Task: estimate the r2SCAN+rVV10 result for NiAs-type lanthanum monoiodide.
Answer: plasma frequency 1.26 eV, rms Fermi velocity 3.25 ×10⁵ m/s, resistivity times mean free path 112 ×10⁻¹⁶ Ω m², lowest plasma frequency 0.26 eV, highest plasma frequency 1.53 eV and resistivity times mean free path along best axis 76.4 ×10⁻¹⁶ Ω m²

Q: What does r2SCAN+rVV10 give for orthorhombic NaBa₃O₂ in Cmcm, orthorhombic?
A: The plasma frequency is 1.02 eV, the rms Fermi velocity is 2.71 ×10⁵ m/s, the resistivity times mean free path is 137 ×10⁻¹⁶ Ω m², the lowest plasma frequency is 0.67 eV, the highest plasma frequency is 1.42 eV and the resistivity times mean free path along best axis is 75.7 ×10⁻¹⁶ Ω m².

Q: What does DFT (r2SCAN) give for rhombohedral BaLa₂Ir in R3m, rhombohedral?
A: The plasma frequency is 1.78 eV, the rms Fermi velocity is 2.78 ×10⁵ m/s, the resistivity times mean free path is 46.5 ×10⁻¹⁶ Ω m², the lowest plasma frequency is 1.16 eV, the highest plasma frequency is 2.02 eV and the resistivity times mean free path along best axis is 37.2 ×10⁻¹⁶ Ω m².

Q: What does r2SCAN+rVV10 give for Ba2Ir2SnSi in P4mm?
A: The plasma frequency is 2.10 eV, the rms Fermi velocity is 3.30 ×10⁵ m/s, the resistivity times mean free path is 38.8 ×10⁻¹⁶ Ω m², the lowest plasma frequency is 1.17 eV, the highest plasma frequency is 2.44 eV and the resistivity times mean free path along best axis is 30.1 ×10⁻¹⁶ Ω m².

Q: What does r2SCAN+rVV10 give for monoclinic Sr₃GaSb in C2/m, monoclinic?
A: The plasma frequency is 0.90 eV, the rms Fermi velocity is 2.22 ×10⁵ m/s, the resistivity times mean free path is 149 ×10⁻¹⁶ Ω m², the lowest plasma frequency is 0.27 eV, the highest plasma frequency is 1.30 eV and the resistivity times mean free path along best axis is 88.7 ×10⁻¹⁶ Ω m².

Task: estimate the DFT (r2SCAN) result for Ni2Pd9Zn in P4/mmm.
Answer: plasma frequency 4.67 eV, rms Fermi velocity 3.39 ×10⁵ m/s, resistivity times mean free path 9.91 ×10⁻¹⁶ Ω m², lowest plasma frequency 4.58 eV, highest plasma frequency 4.71 eV and resistivity times mean free path along best axis 9.82 ×10⁻¹⁶ Ω m²

Task: estimate the r2SCAN+rVV10 result for rhombohedral BaSrNiIr in R3m, rhombohedral.
Answer: plasma frequency 1.77 eV, rms Fermi velocity 2.13 ×10⁵ m/s, resistivity times mean free path 39.1 ×10⁻¹⁶ Ω m², lowest plasma frequency 1.37 eV, highest plasma frequency 1.94 eV and resistivity times mean free path along best axis 30.8 ×10⁻¹⁶ Ω m²

Task: estimate the DFT (r2SCAN) result for rhombohedral Zr₅C₄ in R3̄m, rhombohedral.
Answer: plasma frequency 2.58 eV, rms Fermi velocity 3.89 ×10⁵ m/s, resistivity times mean free path 30.8 ×10⁻¹⁶ Ω m², lowest plasma frequency 1.32 eV, highest plasma frequency 3.02 eV and resistivity times mean free path along best axis 23.0 ×10⁻¹⁶ Ω m²

Task: estimate the DFT (r2SCAN) result for orthorhombic La₅Ge₆ in Cmmm, orthorhombic.
Answer: plasma frequency 2.55 eV, rms Fermi velocity 3.50 ×10⁵ m/s, resistivity times mean free path 28.3 ×10⁻¹⁶ Ω m², lowest plasma frequency 1.38 eV, highest plasma frequency 3.65 eV and resistivity times mean free path along best axis 14.3 ×10⁻¹⁶ Ω m²

Task: estimate the DFT (r2SCAN) result for monoclinic ordered Ba₀.₅Ca₀.₅Al in C2/m, monoclinic.
Answer: plasma frequency 1.24 eV, rms Fermi velocity 2.77 ×10⁵ m/s, resistivity times mean free path 95.8 ×10⁻¹⁶ Ω m², lowest plasma frequency 0.99 eV, highest plasma frequency 1.48 eV and resistivity times mean free path along best axis 71.3 ×10⁻¹⁶ Ω m²